compound; symmetry; case; functional; result
Ba3O9SnTi2; No. 25; [010] axis strained uniaxially by +4.5%; MACE-MPA-0 (machine-learned potential); volume 14 Å3/atom
wurtzite AlN; P63mc; +0.75% biaxial strain in the (0001) plane; GGA-PBEsol; "E_strain 1.595 meV per atom; mean in-plane stress (negative in compression) 3.290 GPa"